{"compound": "Ag", "space_group": "Fm3̄m", "system": "free-standing (110) slab, 1.74 nm thick,, d = 12 ML, current parallel to [11̄0], T = 300 K", "method": "PBEsol on rescaled r²SCAN geometries", "remark": "not checked against measurements", "ballistic conductance per width (Fermi level shifted by -0.2 eV) [G₀/nm]": 20.5, "ballistic conductance per width (Fermi level shifted by -0.1 eV) [G₀/nm]": 21.0, "ballistic conductance per width (Fermi level shifted by +0.1 eV) [G₀/nm]": 21.5, "ballistic conductance per width (Fermi level shifted by +0.2 eV) [G₀/nm]": 21.3}
{"compound": "Si(111) with one H on each top Si atom", "system": "etch step (*Si)SiF3 + HF(g) + H2O(g) → *SiH + H2O(g) + SiF4(g) (HF breaking the last Si-Si back bond, with H2O as the proton's relay; once the site has reacted with 2 HF), lateral cell area of 1.15 nm²", "method": "rev-vdW-DF2//r²SCAN+rVV10", "remark": "r2SCAN+rVV10 missed its lab check on barriers; a lower path may exist", "activation barrier (from the adsorbed state) [eV]": 1.15, "transition-state energy (relative to the separated reactants) [eV]": 0.41, "reverse barrier (from the adsorbed products) [eV]": 1.76, "overall barrier (largest rise from any state to a later one, desorption included) [eV]": 1.17}
{"compound": "melt-quenched amorphous InGaZnO₄ (quench rate 270 K/ps)", "system": "O atom (bonded to 1 In, 2 Ga and 1 Zn; 3.08 Å from the defect) at interstitial H (charge -1; as H on metal; nearest metals Ga at 1.6 Å, Zn at 3.0 Å, In at 3.0 Å, Zn at 3.1 Å and Ga at 3.2 Å)", "method": "LAK on r²SCAN geometries", "remark": "such values missed their lab check; a learned potential made the glass; usually not the lowest form at this charge; includes a lasting rearrangement of the glass", "quadrupole coupling C_Q of ¹⁷O [MHz]": -3.47}
{"compound": "tellurium–lead neutral-atom pair in isolation", "system": "unrestricted formalism, lowest electronic state obtained", "method": "scalar-relativistic r²SCAN", "net number of unpaired spins (1 Å apart)": 0.00, "net number of unpaired spins (1.1 Å apart)": 0.00, "net number of unpaired spins (1.2 Å apart)": 0.00, "net number of unpaired spins (1.3 Å apart)": 0.00, "net number of unpaired spins (1.4 Å apart)": 0.00, "net number of unpaired spins (1.5 Å apart)": 0.00}
{"compound": "unsupported (100) nanosheet comprising 4 cationic layers of m-ZrO₂ (P21/c)", "system": "clean surface", "method": "HSE06 on r²SCAN+rVV10 geometries", "remark": "not checked against measurements", "surface energy (mean of both faces) [J/m²]": 1.62, "energy relative to the bulk monoclinic (P21/c) phase [meV per cation]": 699.0, "magnitude of the difference between its faces' vacuum levels [eV]": 0.02}
{"compound": "the gas-phase dissociative electron attachment e⁻ + Ru(O)H → RuO + H⁻", "method": "r²SCAN-D4//ωB97X-D3(BJ)", "remark": "not checked against measurements", "thermochemical threshold energy at 0 K [eV]": 2.13}
{"compound": "amorphous In-Ga oxide (In:Ga = 3:1)", "system": "In atom (bonded to 6 O at 2.15 to 2.33 Å), defect-free, quenched sample 1", "method": "r2SCAN meta-GGA", "remark": "such values missed their lab check, which had only other elements; a learned potential made the glass", "quadrupole coupling C_Q of ¹¹⁵In [MHz]": 153, "field-gradient asymmetry η": 0.29}
{"compound": "bare CoSi2(111), ending in a Si-Co-Si trilayer", "system": "surface Co atom (bonded to 7 Si, and to Hf of the adsorbate; 0.6 Å below the adsorbate-free surface's top heavy atom; one of 3 alike) beside reacted HfCl4 (split into Cl3Hf (on Co and Si) and Cl (on Co and Si)), coverage 0.91 per nm²", "method": "r²SCAN on r²SCAN+rVV10 geometries", "remark": "other products may be lower", "Bader charge of Co (ground state) [e]": -1.08, "Bader charge of Co (with the core hole, counting its charge) [e]": -0.80, "range of the initial-state Co 2p3/2 shifts over the like atoms (highest less lowest) [eV]": 0.10}
{"compound": "reaction OCH₂CF₃(g) + e⁻ → CF₃CHO⁺(g) + H⁻(g) + e⁻", "system": "parent molecule: 2,2,2-trifluoroethoxyl radical", "method": "PBE0-D3(BJ)//ωB97X-D3(BJ)", "remark": "not checked against measurements", "thermochemical threshold energy at 0 K [eV]": 11.46}
{"compound": "gas-phase reaction Al(Me-amd)(C2H5)2 → Al(Me-amd)(C2H5) + C2H5", "system": "Me-amd: N,N'-dimethylacetamidinate", "method": "rev-vdW-DF2//PBE0-D3(BJ)", "remark": "not checked against measurements", "reaction enthalpy at 298 K [kJ/mol]": 309.9}
{"compound": "gas-phase reaction IrCp(chd) + NH3 → Ir(NH2)(chd) + CpH", "system": "chd: 1,3-cyclohexadiene", "method": "ωB97M(2)//PBE0-D3(BJ)", "remark": "not checked against measurements; the saddle lies below the separated products; the barrier from the reactants' complex may be much higher", "activation enthalpy at 298 K (one step, from separated reactants) [kJ/mol]": 173.9}
{"compound": "the gas-phase dissociative ionization e⁻ + CH2FCH2 → CH2F⁺ + CH2 + 2 e⁻", "system": "parent molecule: 2-fluoroethyl radical", "method": "ωB97M-V//ωB97X-D3(BJ)", "remark": "not checked against measurements", "thermochemical threshold energy at 0 K [eV]": 13.25}